Q: What does transition-state theory on rev-vdW-DF2//r2SCAN+rVV10 give for the reaction [C2H5O]* + MoO2Cl2 → Cl* + [C2H5O]MoO2Cl* at a full inhibitor layer of ethanol (bound by EtOH → C2H5O* + ½ H2; 5.9 per nm²) on bare Mo(110) (1.54 nm² cell, gas at 10 Pa) (remark: not checked against measurements; from a constrained structure, not a true saddle; other bonds change too; the adsorbed precursor is ionized, so this holds only at about one per cell; the separated products may be too high; the top may be a constrained point on the way into the layer; with estimated vibrations)?
A: The log10 of the net rate per site in s⁻¹, ignoring competing reactions (250 °C) is 2.3, the log10 of the net rate per site in s⁻¹, ignoring competing reactions (400 °C) is 1.7 and the log10 of the net rate per site in s⁻¹, ignoring competing reactions (550 °C) is 1.3.

Task: estimate the transition-state theory on rev-vdW-DF2//r2SCAN+rVV10 result for the reaction O-H* + RuO4 → O-RuO3(OH)* at a full inhibitor layer of butyl(dimethylamino)dimethylsilane (bound by SiMe2(nBu)(NMe2) + H* → SiC6H15* + C2H7N; 2.1 per nm²) on amorphous SiO2 with 4.1 OH per nm² (1.45 nm² cell, gas at 10 Pa) (remark: not checked against measurements; one patch of a glass that a learned potential made; the product can fall back, so it assumes a further step that takes 1 s; the slab has a lower form; with estimated vibrations).
Answer: log10 of the net rate per site in s⁻¹, ignoring competing reactions (150 °C) -23.6, log10 of the net rate per site in s⁻¹, ignoring competing reactions (250 °C) -21.4 and log10 of the net rate per site in s⁻¹, ignoring competing reactions (350 °C) -19.9